Simulation summary

MnS2 in R-3m, sheet, 2 layers
functional: rev-vdW-DF2
net magnetization: 0.92 μB per atom

MgScZn3(001) surface in Cmcm, 8.7 Å film
functional: OFR2
DOS within ~0.2 eV of EF: 0.757 states/eV per atom

Be2MgS3 in Cc
functional: evGW0@PBEsol
computed Eg (direct): 4.691 eV

AsBaGe in P-6m2
functional: r2SCAN+SOC
DOS within ~0.2 eV of EF: 0.408 states/eV per atom
mean Fermi velocity ⟨vF⟩: 7.023 10⁵ m/s

Mg3VRh4 in R-3m, (10-10) surface, 5.0 Å film
functional: HISS
remark: doubtful: it includes the strain energy of another functional's geometry
surface energy σ: 2.06 J/m2

C5Nb2Ti2W in R3m, Hf-on-Nb substitution (site 2 of 2), 1 in 8
functional: vdW-DF3-opt1
remark: doubtful: the cells may differ in a second way, such as a distortion that only some of them made, so their differences needn't come from the stated change
DOS within ~0.4 eV of EF: 0.305 states/eV per atom

GeRhTe3 in R-3, sheet, 2 layers
functional: HSE06+D3
average nearest-neighbor distance ⟨dNN⟩: 2.566 Å
thickness excluding van der Waals radii: 10.11 Å
average spacing between adjacent layers: 6.858 Å

N7Ti6Zr in I4/mmm, C-on-N substitution (site 1 of 4), 7.14% C
functional: DFT (r2SCAN)
DOS within ~0.4 eV of EF: 0.401 states/eV per atom

Cd4SSeTe2 in Amm2
functional: Stillinger-Weber (force field)
polycrystalline shear modulus in the Voigt-Reuss-Hill approximation: 25.35 GPa
Young's modulus (Voigt–Reuss–Hill average): 64.72 GPa
ν_VRH: 0.276
longitudinal sound velocity vl (polycrystalline): 3.808 km/s
speed of sound (shear waves, polycrystal): 2.117 km/s
elastic Debye temperature θD: 226.1 K

C2CoLa(010) surface in Cc, 8.1 Å film
functional: DFT-PBEsol
ionization potential: 3.03 eV

CoErIn5 in P4/mmm, Pd-on-Co substitution, 1 in 4
functional: DFT (r2SCAN)
remark: doubtful
DOS within ~0.4 eV of EF: 0.637 states/eV per atom
spin polarization around the Fermi energy: -44.48 %
net magnetic moment of the simulation cell (spin only): 10.93 μB

InPd3Sn4Sr2 in P-4m2, neutral Sn interstitial, 30-atom cell, from the pure elements
functional: DFT (r2SCAN)
remark: doubtful
E_f: 1.13 eV